| formula | symmetry | case | theory | computed minimum direct band gap [eV] |
|---|---|---|---|---|
| K2CdZnP2 | P-6m2 | constrained to the K2CdZnAs2 lattice | r2SCAN0 | 1.643 |